compound  space group  method  result  experiment
Sr2MnCrCmO7  I4mm  HSE  magnitude of the largest Cm magnetic moment within an atomic sphere 6.67 Bohr magnetons; largest sphere-integrated Mn moment magnitude 2.84 Bohr magnetons; largest sphere-integrated Cr moment magnitude 2.20 Bohr magnetons  -
Rb3Ag2HAs4O14  P-1  HSE  largest sphere-integrated Ag moment magnitude 0.53 Bohr magnetons  -
MgTi14O25  C2/c  HSE  largest sphere-integrated Ti moment magnitude 0.65 Bohr magnetons  -
Li2TlHgF8  I-4m2  HSE  largest sphere-integrated Hg moment magnitude 0.36 Bohr magnetons; largest sphere-integrated F moment magnitude 0.15 Bohr magnetons  -
sodium ferrite  No. 33  HSE  largest sphere-integrated Fe moment magnitude 3.75 Bohr magnetons  ordered moment = 4.2 μB (β, for Fe, 290 K)
Rb2InCrI6  I4/m  HSE  largest sphere-integrated Cr moment magnitude 3.74 Bohr magnetons; largest sphere-integrated In moment magnitude 0.20 Bohr magnetons  -
NaTl₂TiBr₆  No. 2  HSE  largest sphere-integrated Ti moment magnitude 0.86 Bohr magnetons  -
Ba₄Mn₃ThO₁₂  No. 166  HSE  largest sphere-integrated Mn moment magnitude 2.59 Bohr magnetons  -